CoPt4Ni3Si4 in Pm, #6 by PBEsol → energy of formation -0.64 eV/atom
Li2MgF4 in Cmmm, #65 by PET-MAD-S 1.6+D3(BJ) (machine-learned potential) → shear modulus (Hill average) 34.02 GPa, Young's modulus (Hill average) 84.61 GPa, Poisson's ratio (Hill average) 0.243, longitudinal speed of sound in a polycrystal 6.035 km/s, transverse speed of sound in a polycrystal 3.514 km/s, elastic Debye temperature 541.8 K
Zr3Pt2NiSi3 in P3m1, #156, with the lattice vectors of Ti3Pt2NiSi3 by r2SCAN → mean electron mass 1.16 m_e
Mg4SSe2Te in C2, #5 by BLYP (remark: doubtful: it includes the strain energy of another functional's geometry) → energy relative to the P-4m2 order -1.301 meV/atom